Q: What does r2SCAN+rVV10 give for C7H5Cl2O2Re (space group P21/m)?
A: The band-gap shift per unit pressure is -57.4 meV/GPa, the calculated volumetric deformation potential of the energy gap is 0.71 eV, the calculated logarithmic volume derivative of the minimum direct bandgap is 0.33 eV and the inverse volume compressibility is 12.4 GPa.